Calculated properties

| formula | symmetry | functional | remark | result |
|---|---|---|---|---|
| bcc W | - | DFT (PBEsol) | - | electronic DOS in a window of about ±0.2 eV centered on the Fermi energy 0.450 states/eV per atom; mean Fermi speed 8.220 10⁵ m/s |
| YLuSbBi | R3m | WC | - | electronic DOS in a window of about ±0.2 eV centered on the Fermi energy 0.157 states/eV per atom; mean Fermi speed 7.045 10⁵ m/s |
| cubic LaCoO3 | Pm-3m | DFT (LDA) | doubtful: the result may owe much to the strain of another method's geometry | electronic DOS in a window of about ±0.2 eV centered on the Fermi energy 0.880 states/eV per atom; spin polarization P close to the Fermi level -80.65 %; highest spin moment of any atom 1.306 μB |
| Cu2MnGaTe4 | I-4 | DFT (r2SCAN) | - | electronic DOS in a window of about ±0.2 eV centered on the Fermi energy 0.300 states/eV per atom; spin polarization P close to the Fermi level 94.72 %; highest spin moment of any atom 4.063 μB |